First-principles data

[r²SCAN+rVV10] HgSnS (P2_1/m), (100) slab, Hg-terminated, with Hg beneath: electron work function = 4.0 eV